Computed values

Formula; Symmetry; Case; Functional; d(N–O) at the defect [Å]
HfO2; Pca21; N on O's site next to a vacancy of O, charge +3, at a 3-fold site of O, C1 symmetry; PBEsol at r2SCAN's lattice; 1.503